PBEsol predicts that TiGeO₄ (I4₁/a) has an ε_∞ (isotropic average) of 6.566, a directionally averaged long-wavelength refractive index of 2.562 and an extraordinary minus ordinary refractive index of -0.113.
rigid-ion Morse (force field) gives ordered Ge₀.₇₅Si₀.₂₅O₂ (Pmmm) a volume per atom of 9.1 Å^3/atom.